According to r2SCAN, Pmc21 MgZnO$_2$ doped with 2.6×10^21 cm^-3 Nb on Mg sites (12.5% substitution) (neutral dopants arranged periodically in an ordered alloy, fixed undoped r2SCAN cell, without spin-orbit interaction) (remark: the same calculation in HSE06 missed its lab check) has an a-axis optical effective mass of the pure host with the Fermi level rigidly shifted to give the same electron density of 0.591 mₑ, an optical effective mass along b of the undoped host in the rigid-band approximation at the same electron concentration of 0.612 mₑ and a c-axis electron conductivity mass of the pristine host under equivalent rigid-band n-type doping of 0.599 mₑ.
According to r2SCAN, MgZnO$_2$ (Pmc2₁) with F replacing 1.56% of the O atoms, a dopant density of 6.6×10²⁰ cm⁻³ (ordered alloy, periodic array of neutral dopants, site beside 2 Mg and 2 Zn, at the undoped r2SCAN lattice, site symmetry m, no spin-orbit coupling) (remark: the same calculation in HSE06 missed its lab check; another form is close in energy, and other methods may prefer it) has an a-axis optical effective mass of the pure host with the Fermi level rigidly shifted to give the same electron density of 0.429 mₑ, an optical effective mass along b of the undoped host in the rigid-band approximation at the same electron concentration of 0.448 mₑ and a c-axis electron conductivity mass of the pristine host under equivalent rigid-band n-type doping of 0.439 mₑ.